Calculated properties

At the Meep, on r²SCAN+U with the gap of HSE06 level, Li2CuW2O8 (space group P-1) shows a WGP ER (λ = 248 nm) of 3.2 dB and a TM transmittance of the wire-grid polarizer at 248 nm of 89 %. According to Meep, on r²SCAN with the gap of HSE06, BaRuO4 (space group P21/c) has a WGP ER (λ = 248 nm) of 19.0 dB and a TM transmittance of the wire-grid polarizer at 248 nm of 54 %. According to Meep, on r²SCAN with the gap of HSE06, stannite Cu2MgSnSe4 has a WGP ER (λ = 248 nm) of 41.9 dB and a TM transmittance of the wire-grid polarizer at 248 nm of 43 %. At the Meep, on r²SCAN level, Pd2Au (space group Immm) shows a WGP ER (λ = 248 nm) of 17.5 dB and a TM transmittance of the wire-grid polarizer at 248 nm of 41 %.